Computed values

Calculations on silicon at the cobalt position (Si_Co) in ε-Co₃N (site fraction 1/18) with DFT-PBEsol yield a DOS within ~0.4 eV of E_F of 1.138 states/eV per atom, a spin polarization ratio near the Fermi energy of -37.84 %, a M_tot per cell of 11.47 μB and a largest on-site spin moment of 0.919 μB. With DFT-HSE06, we obtain for bismuth at the antimony position (Bi_Sb) (next to 1 Co, 1 Rh and 2 Sb) in Co₃RhSb₁₂ [R3̄, no. 148] (site fraction 1/24) a calculated widest DOS gap near the Fermi level E_F of 0.421 eV and a calculated electronic gap between occupied and empty levels of 0.421 eV. With DFT (LDA), we obtain for a neutral scandium antisite on the iridium site (Sc_Ir) in B2 IrSc (32-atom supercell) a M_tot per cell of 0.003 μB and a largest on-site spin moment of 0.000 μB. With DFT-HSE06, we obtain for the (110) surface of HfAlC2 [P4/mmm] (6.8 Å film) a WF of 4.63 eV. Calculations on iron at the zinc position (Fe_Zn) (site 1 of 2) in Zn₂Cd₃MgO₆ [Pm, no. 6] (site fraction 1/4) with DFT-PBEsol (remark: doubtful: the moment doesn't fit the electron count, so bands are partly filled on this k-mesh) yield a M_tot per cell of 4.81 μB and a largest on-site spin moment of 3.572 μB. Calculations on ScAlGe [P4/nmm] with PET-MAD-S 1.6 (machine-learned potential) yield an average volume per atom of 18.0 Å3/atom. With HISS, we obtain for famatinite-type Ga₃InN₄ (100) (11.6 Å thick film) an E_vac − E_VBM of 5.03 eV. With v2-sregTM, we obtain for the (001) surface of ZrIr2Si [Cmcm] (3.4 Å film) a DOS within ~0.2 eV of E_F of 1.516 states/eV per atom.